Relaxed structures from a DFT study of interstitial O near the interface of SiO2 on the polar faces of GaN

They can include metastable forms and reference structures, such as a clean host or a free molecule. Learned potentials proposed many of the starting structures, and made any amorphous part.

A periodic cell (Ga158H12N150O147Si66, charge +2, net moment 2 μB), relaxed in HSE06:
533
Lattice="11.0371 11.4701 0 -11.9201 11.4701 0 0.483 -0.349 25.1699" pbc="T T T"
N -9.169 8.86 0.445
N 2.312 8.859 0.443
N -3.011 7.211 0.513
N -3.454 18.684 0.517
N -6.879 11.125 0.613
N 4.602 11.127 0.61
N -2.087 4.195 0.707
N 3.231 5.745 0.725
N 0.127 6.491 0.725
N -6.06 8.023 0.692
N 5.417 8.022 0.697
N -2.531 15.664 0.715
N 5.815 16.362 0.747
N 2.79 17.213 0.718
N -0.313 17.96 0.725
N -0.76 9.573 0.833
N -5.666 16.362 0.761
N -1.203 21.047 0.832
N -1.158 1.201 0.913
N 1.017 3.48 0.856
N -3.751 10.363 0.864
N 7.728 10.366 0.857
N -10.023 11.943 0.859
N 1.459 11.941 0.851
N -1.599 12.666 0.913
N -4.719 13.406 0.911
N 6.764 13.408 0.904
N 0.578 14.947 0.852
N -7.802 14.202 0.976
N 3.678 14.201 0.966
Ga -7.397 9.358 1.215
Ga 4.078 9.363 1.212
Ga -1.654 19.219 1.243
Ga -3.458 5.442 1.261
Ga 1.886 7.076 1.263
Ga -1.218 7.745 1.252
Ga -4.271 8.554 1.321
Ga 7.205 8.562 1.315
Ga -10.441 10.101 1.314
Ga 1.038 10.1 1.311
Ga 3.286 12.365 1.349
Ga -3.9 16.914 1.26
Ga 1.451 18.543 1.258
Ga -2.494 2.445 1.435
Ga 2.768 4.006 1.433
Ga -0.348 4.752 1.364
Ga 5.002 6.215 1.371
Ga -5.157 11.59 1.385
Ga 6.323 11.597 1.383
Ga -8.194 12.362 1.351
Ga -2.935 13.907 1.43
Ga 2.333 15.475 1.428
Ga -0.784 16.219 1.355
Ga 4.565 17.683 1.365
Ga 0.57 1.716 1.499
Ga -2.015 10.897 1.495
Ga 9.463 10.904 1.491
Ga 0.131 13.181 1.492
Ga -6.036 14.666 1.529
Ga 5.446 14.668 1.521
N -1.221 7.785 3.246
N -7.378 9.328 3.221
N 4.095 9.33 3.219
N 1.468 18.528 3.246
N -1.657 19.259 3.241
N -0.324 4.734 3.325
N -3.411 5.505 3.255
N -6.483 6.266 3.309
N 4.99 6.267 3.323
N 1.903 7.058 3.252
N -4.281 8.544 3.279
N 7.196 8.549 3.276
N -10.447 10.082 3.281
N 1.029 10.079 3.279
N -5.163 11.597 3.349
N 6.316 11.602 3.348
N -8.234 12.369 3.337
N 3.244 12.371 3.333
N -0.76 16.203 3.319
N -3.852 16.976 3.273
N 0.59 1.69 3.424
N -2.519 2.449 3.391
N 2.771 3.988 3.37
N -2.054 10.853 3.422
N 9.425 10.857 3.419
N 0.149 13.156 3.418
N -2.96 13.913 3.39
N 5.435 14.672 3.436
N 2.336 15.458 3.365
N -6.047 14.671 3.452
Ga 3.211 5.78 3.937
Ga 0.124 6.533 3.899
Ga -2.965 7.269 3.929
Ga -6.056 8.058 3.912
Ga 5.417 8.069 3.902
Ga -9.119 8.826 3.918
Ga 2.353 8.826 3.924
Ga -0.728 9.547 3.939
Ga -2.524 15.709 3.932
Ga 2.786 17.25 3.934
Ga -0.306 18.005 3.883
Ga -3.401 18.756 3.905
Ga -1.167 21.027 3.932
Ga -1.184 1.184 4.016
Ga 1.004 3.486 3.996
Ga -2.097 4.252 3.958
Ga -5.154 5.008 3.969
Ga -3.836 10.32 3.963
Ga 7.643 10.331 3.958
Ga -6.928 11.087 3.955
Ga 4.549 11.091 3.952
Ga -10.002 11.858 3.958
Ga 1.478 11.854 3.954
Ga -1.62 12.644 4.014
Ga -4.72 13.371 3.994
Ga 6.757 13.383 4
Ga -7.841 14.157 3.991
Ga 3.652 14.159 3.991
Ga 0.575 14.949 3.982
Ga -5.605 16.476 3.96
N 1.01 3.472 5.934
N -2.096 4.252 5.913
N -5.163 5.009 5.92
N 3.227 5.766 5.892
N 0.134 6.528 5.879
N -2.965 7.282 5.896
N -6.044 8.056 5.889
N 5.433 8.067 5.883
N -9.117 8.836 5.885
N 2.359 8.833 5.895
N -0.722 9.561 5.896
N -3.836 10.328 5.925
N 7.644 10.329 5.923
N -6.924 11.098 5.928
N 4.552 11.095 5.922
N -10.017 11.861 5.918
N 1.461 11.856 5.913
N -4.734 13.384 5.937
N 6.743 13.392 5.939
N -7.842 14.169 5.949
N 3.647 14.169 5.944
N 0.572 14.935 5.919
N -2.523 15.71 5.91
N 2.799 17.239 5.885
N -0.3 18.001 5.865
N -3.399 18.771 5.896
N -1.161 21.039 5.892
N -1.184 1.171 5.968
N -1.625 12.639 5.97
N -5.604 16.48 5.951
Ga -3.825 16.993 6.425
Ga -0.324 4.738 6.527
Ga 4.967 6.303 6.517
Ga 1.905 7.047 6.5
Ga -1.203 7.796 6.527
Ga 7.186 8.564 6.548
Ga -2.055 10.819 6.531
Ga 9.424 10.83 6.529
Ga -8.263 12.365 6.548
Ga 3.216 12.371 6.54
Ga -2.974 13.913 6.518
Ga 8.505 13.932 6.526
Ga -6.063 14.66 6.506
Ga 5.428 14.694 6.54
Ga 2.328 15.471 6.537
Ga -0.736 16.212 6.498
Ga 1.486 18.516 6.486
Ga -1.618 19.276 6.506
Ga 0.601 1.682 6.556
Ga 2.757 3.999 6.561
Ga -3.416 5.515 6.581
Ga -6.481 6.276 6.556
Ga -4.282 8.548 6.556
Ga -7.354 9.313 6.56
Ga 4.115 9.324 6.565
Ga -10.448 10.088 6.553
Ga 1.021 10.087 6.563
Ga -5.156 11.596 6.562
Ga 6.321 11.61 6.551
Ga 0.166 13.146 6.551
N 1.938 7.048 8.436
N -0.753 16.199 8.449
N 1.504 18.52 8.418
N 0.614 1.676 8.519
N 2.741 4.013 8.518
N -0.324 4.717 8.477
N -3.436 5.512 8.549
N -6.476 6.274 8.522
N 4.997 6.295 8.497
N -1.209 7.803 8.485
N 7.194 8.544 8.531
N -4.273 8.56 8.524
N -7.339 9.316 8.54
N -10.447 10.093 8.534
N 1.021 10.097 8.545
N -2.038 10.815 8.486
N 9.44 10.809 8.486
N -5.148 11.621 8.53
N 6.33 11.608 8.511
N -8.267 12.377 8.508
N 3.205 12.375 8.494
N 0.17 13.144 8.515
N -3.008 13.936 8.46
N 8.487 13.928 8.456
N -6.061 14.689 8.473
N 5.414 14.701 8.489
N 2.293 15.487 8.481
O -3.823 17 8.481
N -1.632 19.27 8.47
N 4.138 9.313 8.553
Ga 0.158 6.524 8.994
Ga -1.639 12.634 9.002
Ga 9.831 12.651 9
Ga 3.624 14.201 9.044
Ga -5.653 16.459 8.964
Ga -0.249 17.999 8.987
Ga -2.099 4.224 9.121
Ga 2.334 8.805 9.135
Ga -3.795 10.336 9.15
Ga -6.927 11.127 9.113
Ga 4.551 11.144 9.107
Ga -4.757 13.416 9.149
Ga 6.73 13.423 9.115
Ga -7.865 14.19 9.085
Ga -2.444 15.63 9.109
Ga 1.908 20.269 9.126
Ga 0.981 3.464 9.192
Ga 3.213 5.782 9.178
Ga -2.961 7.285 9.186
Ga -6.004 8.023 9.191
Ga 5.454 8.032 9.222
Ga -0.725 9.544 9.198
Ga 7.678 10.36 9.154
Ga -10.015 11.868 9.204
Ga 1.475 11.867 9.218
Ga 0.572 14.925 9.168
Ga 5.834 16.455 9.227
Ga 2.794 17.246 9.162
Ga -3.356 18.864 9.185
Ga -1.15 21.039 9.185
N 0.199 6.525 10.864
N -1.689 12.666 10.879
N 9.788 12.659 10.876
N 3.56 14.233 10.926
N -5.299 16.574 10.9
N -0.191 18.001 10.856
N -7.943 14.177 10.977
N -2.472 15.666 11.019
N -2.118 4.208 11.06
N 3.198 5.787 11.108
N -9.097 8.804 11.078
N 2.372 8.814 11.086
N -3.727 10.365 11.097
N 7.742 10.366 11.101
N -6.945 11.141 11.101
N 4.539 11.171 11.085
N -4.808 13.439 11.112
N 6.687 13.427 11.063
N 2.802 17.241 11.086
N -3.339 18.816 11.13
N 0.905 3.433 11.229
N -2.972 7.273 11.165
N -5.984 8.047 11.212
N -0.688 9.491 11.24
N 0.493 14.892 11.192
N 5.782 16.425 11.241
N -1.111 20.986 11.229
N 5.462 8.043 11.262
N -10.027 11.861 11.261
N 1.493 11.882 11.279
Ga -7.339 9.325 11.458
Ga 4.117 9.386 11.465
Ga -0.384 4.846 11.617
Ga 8.477 13.891 11.649
Ga -0.724 16.317 11.598
Ga -1.494 19.127 11.646
Ga 0.417 1.576 11.704
Ga -1.148 7.604 11.671
Ga -1.936 10.911 11.667
Ga 9.537 10.922 11.668
Ga -5.108 11.59 11.682
Ga 6.36 11.641 11.689
Ga -8.245 12.439 11.718
Ga 3.311 12.534 11.729
Ga -0.001 13.042 11.692
Ga -2.989 13.886 11.666
Ga 5.287 14.591 11.71
Ga -3.576 17.029 11.749
Ga 2.717 3.993 11.801
Ga -3.457 5.451 11.76
Ga 1.831 7.029 11.767
Ga 2.311 15.471 11.775
N -6.1 16.291 11.843
Ga 1.491 18.478 11.774
Ga -4.205 8.615 11.876
Ga 7.263 8.64 11.89
Ga 1.088 10.046 11.925
Ga -6.292 14.324 11.938
Ga 0.664 21.502 11.915
Ga 4.488 17.735 11.956
Ga 4.65 6.467 12.181
O -1.345 17.506 13.019
O -0.86 6.049 13.063
O -0.965 11.814 13.162
O 10.51 11.817 13.169
O 4.43 13.515 13.186
H 2.832 3.995 13.329
H 1.718 6.955 13.294
O -7.171 13.392 13.314
H 2.302 15.418 13.304
H 1.207 18.408 13.279
O 6.182 11.251 13.41
O -5.264 11.356 13.433
O -2.958 13.492 13.424
O 8.479 13.451 13.404
O -3.304 5.321 13.547
O -3.747 16.758 13.507
O 7.421 8.922 13.675
O -4.09 8.976 13.657
O 1.453 9.745 13.662
O -9.988 9.78 13.655
O 4.332 17.864 13.773
O 4.661 6.65 13.955
Si -2.091 12.41 14.244
Si 9.364 12.403 14.239
Si -2.338 17.035 14.249
Si -1.894 5.587 14.253
Si 7.067 10.342 14.392
Si -4.414 10.386 14.391
O -2.986 11.143 14.725
O 8.488 11.116 14.707
Si 4.49 13.877 14.799
O 3.565 10.536 14.94
Si -7.048 13.842 14.908
O -5.96 15.071 14.904
O 5.597 15.078 14.885
O -1.79 15.71 14.945
O 2.683 19.528 14.92
O -1.37 4.251 14.97
Si -9.112 9.482 14.964
Si 2.284 9.53 15.013
O -7.942 10.616 15.01
Si 3.474 18.132 15.118
O 2.849 8.033 15.213
Si 3.773 6.726 15.31
O -1.886 6.828 15.289
O 3.037 14.366 15.306
O 2.371 16.936 15.304
O -2.361 18.277 15.269
O 2.791 5.428 15.374
O -8.496 14.325 15.407
O -0.935 1.682 15.458
O -1.331 13.151 15.455
O 0.926 3.494 15.73
O -5.381 10.245 15.692
O 6.104 10.231 15.698
O 4.94 12.628 15.7
O 0.519 14.986 15.683
O -6.523 12.643 15.826
Si -1.04 14.673 15.936
Si 2.039 15.482 15.927
Si -0.641 3.201 15.955
Si 2.433 3.987 16.007
O -4.113 5.798 16.039
Si -6.751 11.044 16.025
Si 4.722 11.041 15.965
O -4.634 17.307 15.991
Si -5.219 15.782 16.177
Si 6.309 15.752 16.181
O 1.416 9.853 16.315
O 1.038 21.024 16.294
Si -3.474 18.391 16.431
O -6.704 6.768 16.526
Si -2.982 6.913 16.465
O 4.674 6.801 16.683
O -3.336 8.479 16.712
O 8.142 8.499 16.658
O 7.417 14.722 16.732
O -4.068 14.788 16.701
O -1.072 9.886 16.869
O -1.465 21.305 16.865
O -6.361 15.913 17.317
O 5.148 15.897 17.301
O -1.181 3.331 17.487
Si -2.527 9.633 17.531
Si 8.977 9.62 17.499
Si 0.404 9.672 17.533
O -7.232 10.754 17.533
O 4.218 10.791 17.476
O -1.616 14.816 17.455
O 2.177 15.566 17.507
Si 0.01 21.04 17.514
O 2.581 4.089 17.582
O -3.478 10.926 17.712
O 8.073 10.947 17.689
O -2.879 17.89 17.844
Si 5.207 5.904 17.948
O -2.379 6.424 17.881
Si 4.806 17.391 17.851
Si -3.142 14.661 18.037
Si -2.704 3.172 18.075
O 0.531 8.211 18.255
O 0.063 19.618 18.307
O -10.616 10.776 18.531
O 0.767 10.843 18.599
O -4.898 6.409 18.68
O 6.561 6.388 18.734
O -3.383 13.267 18.787
O 8.105 13.257 18.85
Si 2.287 16.318 18.914
O 3.595 17.281 18.906
Si 2.676 4.841 18.991
O 4.031 5.739 19.032
O -2.109 9.231 19.049
O 9.324 9.157 19.014
Si 4.4 11.283 19.01
Si -3.968 11.781 19.012
Si 7.529 11.76 19
O -3.167 4.334 19.113
Si -3.372 5.942 19.073
Si -7.082 11.288 19.056
O 5.939 11.74 19.14
O -3.595 15.799 19.105
Si -3.818 17.405 19.075
O 1.409 5.823 19.199
O -5.553 11.772 19.204
O 0.99 17.244 19.186
O -7.992 12.617 19.277
O 3.496 12.606 19.269
Si 0.953 7.335 19.561
Si 0.536 18.742 19.589
O 2.774 3.622 20.022
O -7.497 10.05 20.036
O 3.996 10.041 19.994
O 2.445 15.111 19.952
Si -10.776 11.283 20.07
Si 0.696 11.349 20.137
O 2.234 8.055 20.225
O 1.827 19.467 20.232
O 1.61 1.338 20.335
O 8.095 11.037 20.341
Si -8.85 13.537 20.314
Si 2.666 13.558 20.296
Si -2.086 10.128 20.407
Si 9.382 10.071 20.358
O -3.364 11.104 20.358
O 1.181 12.877 20.353
O -2.91 6.61 20.458
O 10.639 11.073 20.472
O -3.321 18.059 20.452
O -0.295 7.197 20.607
O -0.825 11.114 20.613
O -0.697 18.589 20.651
Si -8.645 9.336 20.941
Si 2.846 9.372 20.932
O -9.874 10.378 21.049
O 1.661 10.459 21.07
Si -1.749 7.378 21.285
Si -2.16 18.812 21.293
O -2.081 8.95 21.497
O -2.471 20.391 21.475
O -7.971 13.643 21.664
O 3.537 13.66 21.651
O -6.56 11.519 22.348
O 4.918 11.517 22.343
O 3.241 8.917 22.449
O -8.249 8.909 22.463
O -1.828 6.763 22.809
Si -7.088 12.953 22.807
Si 4.399 12.956 22.8
O -2.269 18.215 22.82
O -5.753 8.963 23.415
O 5.732 8.964 23.424
O 4.94 4.502 23.507
O -0.411 4.606 23.55
O 1.137 7.648 23.525
O 4.496 15.962 23.501
O 0.68 19.123 23.538
O -1.685 2.24 23.627
O -3.101 4.429 23.65
O 2.343 5.044 23.575
O -5.883 13.726 23.575
O -2.131 13.703 23.639
O 5.605 13.722 23.573
O -0.851 16.066 23.56
O 1.901 16.518 23.566
O -4.502 6.564 23.659
O 6.977 6.567 23.666
O 0.685 12.649 23.748
O -3.546 15.892 23.661
O 1.13 1.187 23.752
O 4.277 6.926 23.819
Si 2.309 8.697 23.775
Ga -5.867 10.702 23.781
Ga 5.614 10.707 23.778
O 9.919 10.652 23.847
O -4.124 11.223 23.835
O 7.358 11.224 23.824
O 3.839 18.392 23.816
Si 1.856 20.169 23.787
Ga 0.779 5.9 23.93
Si -2.947 7.045 23.94
O -3.171 8.631 23.864
O 8.323 8.635 23.851
O -9.81 10.204 23.888
O 1.676 10.2 23.883
O -1.564 10.644 23.852
O 3.263 12.518 23.945
Ga 0.337 17.369 23.927
Si -3.388 18.519 23.942
O -8.213 12.512 23.96
Ga -5.308 15.481 23.964
Ga 6.173 15.483 23.957
Ga -0.617 0.897 24.102
Si -1.674 3.778 24.051
Si 3.789 5.394 24.096
Si -5.735 7.564 24.09
Si 5.742 7.564 24.095
Ga -1.059 12.357 24.1
Si -2.118 15.242 24.058
Si 3.349 16.861 24.089
Si -3.029 10.164 24.265
Si 8.454 10.169 24.256
Si -9.595 11.753 24.269
Si 1.887 11.75 24.26
H 1.508 3.075 25.004
H -0.336 9.346 24.988
H 7.219 13.025 25.049
H 1.07 14.542 25
H -0.775 20.823 24.987
H -4.268 13.023 25.056
H -7.235 13.869 25.131
H 4.244 13.867 25.122
